First-principles data

CsCl-type MnV (110), 4.1 Å film
functional: DFT (LDA)
remark: doubtful
electronic DOS in a window of about ±0.2 eV centered on the Fermi energy: 1.280 states/eV per atom

MoCaS2Cl (100) (#119), 5.7 Å film
functional: DFT (LDA)
electronic DOS in a window of about ±0.2 eV centered on the Fermi energy: 0.453 states/eV per atom

Al2CuRu (110) (#123), 8.6 Å film
functional: DFT-PBEsol
remark: doubtful
electronic DOS in a window of about ±0.2 eV centered on the Fermi energy: 0.415 states/eV per atom

Bi2GaIn (001) (#137), 4.9 Å film
functional: PW91
remark: doubtful
electronic DOS in a window of about ±0.2 eV centered on the Fermi energy: 0.364 states/eV per atom

Cd2SSe (#123)
functional: PBEsol+D3(BJ)
remark: doubtful
electronic DOS in a window of about ±0.2 eV centered on the Fermi energy: 0.123 states/eV per atom

Li2Si (11-20) (#166), 4.3 Å film
functional: PBE+D3(BJ)
electronic DOS in a window of about ±0.2 eV centered on the Fermi energy: 0.259 states/eV per atom

PtW (#51)
functional: DFT-PBE
electronic DOS in a window of about ±0.2 eV centered on the Fermi energy: 0.665 states/eV per atom
⟨v_F⟩: 3.899 10⁵ m/s

CdHgScNa (110) (#99), 4.9 Å film
functional: revPBE
electronic DOS in a window of about ±0.2 eV centered on the Fermi energy: 0.992 states/eV per atom